{"formula": "Ba₂CN₂Cl₂", "sg": "C2/m", "xc": "HSE06", "volume [Å³/atom]": 25.0}
{"formula": "Pt₄Os", "sg": "R-3m", "xc": "r²SCAN", "volume [Å³/atom]": 15.0}
{"formula": "GaLaTe₂", "sg": "P2₁/m", "xc": "r²SCAN", "volume [Å³/atom]": 29.9}
{"formula": "FeZnLa₂O₆", "sg": "C2/m", "xc": "r²SCAN", "volume [Å³/atom]": 12.0}